Q: What does ωB97M-V//ωB97X-D3(BJ) give for gaseous NC4H8⁺ (rearranged, cation of: the neutral radical of the pyrrolidino ligand)?
A: The ground-state multiplicity is 1.

Task: estimate the r2SCAN-D4//PBE0-D3(BJ) result for the gas-phase reaction BH3 + HF → BH2F + H2.
Answer: enthalpy of reaction at 298 K -143.2 kJ mol⁻¹

Task: estimate the RPBE//rev-vdW-DF2 result for cyclo[C(CH$_{3}$)CH$_{2}$CH$_{2}$CH$_{2}$CH$_{2}$]_ads → cyclo[C(CH$_{3}$)CH$_{2}$CH$_{2}$CH$_{2}$CH]_ads + H_ads at the iridium (211) surface.
Answer: forward barrier E$_{a}$,fwd, referenced to the adsorbed reactant 0.08 eV

Q: What does HSE06 ΔSCF on r2SCAN+rVV10 geometries give for a Cl atom (bonded to 2 Ga of the surface) of the adsorbed product of the step HfCl4 → HfCl3* + Cl* on beta-Ga$_{2}$O$_{3}$ (010) (clean surface) (coverage 0.73 × 10¹⁴ cm⁻²) (remark: not checked against measurements; the surface is metastable, as it has a lower form; the product may have lower forms)?
A: The Cl 2p3/2 binding energy minus that of Cl bonded to Hf in gaseous HfCl$_{4}$ is -0.74 eV.

Q: What does PBE0-D3(BJ)//ωB97X-D3(BJ) give for the gas-phase ion-pair formation e⁻ + ZrF2Cl2 → ZrFCl2⁺ + F⁻ + e⁻ (remark: not checked against measurements)?
A: The thermochemical reaction threshold ΔE(0 K) is 11.08 eV.

Task: estimate the scalar-relativistic Hartree-Fock result for a neutral Ni atom interacting with a neutral Ba atom in vacuum (lowest-energy state found, zero impact parameter, as a function of c.m. collision energy) (remark: not checked against measurements).
Answer: turning-point distance for a collision energy of 10 eV 1.691 Å, turning-point distance for a collision energy of 30 eV 1.373 Å, turning-point distance for a collision energy of 100 eV 1.094 Å, turning-point distance for a collision energy of 300 eV 0.870 Å, turning-point distance for a collision energy of 1000 eV 0.637 Å and turning-point distance for a collision energy of 3000 eV 0.456 Å

Q: What does r2SCAN + a Boltzmann size-effect model give for ZrAu3 (Pmmn) ((111) top surface, current in that plane and perpendicular to [10-1], single crystal with fully diffuse surfaces, with the a axis shorter than b) (remark: not checked against measurements; its bulk resistivity comes from a calculation that missed its lab check)?
A: The line resistivity at 295 K (5 nm CD, aspect ratio 1) is 45.6 μΩ·cm, the line resistivity at 295 K (10 nm CD, aspect ratio 1) is 34.5 μΩ·cm and the line resistivity at 295 K (20 nm CD, aspect ratio 1) is 29.1 μΩ·cm.

Q: What does r2SCAN with spin–orbit coupling + Boltzmann transport with a constant mean free path give for delta-Al$_{3}$Pd$_{2}$ (geometry optimized at the r²SCAN level) (remark: the same calculation in r2SCAN missed its lab check)?
A: The 1/(e·abs(mean R$_{H}$)) at 295 K is 2.61 ×10²² cm⁻³ and the ratio of Hall mobility to mean free path (in nm) at 295 K is 1.63 cm2/V·s.

Q: What does HSE06 hybrid DFT give for interstitial O in InGaZnO4 (P2/m) (Ga and Zn ordered in rows, charge +1, spin 1/2, about Cs symmetry, nucleus: In with 6 O at 2.09 to 2.27 Å, 2.99 Å from the atom with the most spin, mean of 2 alike) (remark: the state is in doubt; the isotropic part lacks core polarization)?
A: The ¹¹⁵In isotropic hyperfine constant is -64.7 MHz and the axial hyperfine parameter b for indium-115 (with A∥ = a + 2b) is 6.31 MHz.

Task: estimate the RPBE//r2SCAN+rVV10 result for the reaction O-SiMe2(NMe2)* + H2O → O-SiMe2(OH)* + HNMe2 (co-reactant's ligand exchange; following O-H* + SiMe2(NMe2)2 → O-SiMe2(NMe2)* + HNMe2; the grafted Si is bonded to one O of the surface) on hydroxylated α-cristobalite SiO$_{2}$(101) with 4.9 single silanols per nm² (slab model with a 1.63 nm² lateral cell) (remark: r2SCAN+rVV10 missed its lab check on barriers; a higher saddle may lie on the way).
Answer: activation barrier from the adsorbed state 1.06 eV, transition-state energy relative to the separated reactants 0.71 eV and reverse barrier from the adsorbed products 1.00 eV

Q: What does RPBE//rev-vdW-DF2 give for Cp adsorbed on Al/Ni-terminated NiAl(110) precovered with 12.8 Al per nm² (0.94 nm² cell) (remark: the same calculation in rev-vdW-DF2 missed its lab check on clean surfaces)?
A: The formation energy w.r.t. CH$_{4}$(g) + H$_{2}$(g) is 6.17 eV and the shift in adsorption energy vs. the clean surface (positive if weaker) is -0.93 eV.

Q: What does PBE0-D3(BJ) give for the gas-phase reaction SeCl2 + H2O → SeCl(OH) + HCl (remark: not checked against measurements)?
A: The enthalpy of reaction at 298 K is 38.8 kJ mol⁻¹ and the reaction entropy ΔS$_{r}$ (298 K, 1 bar) is 1 J/(mol K).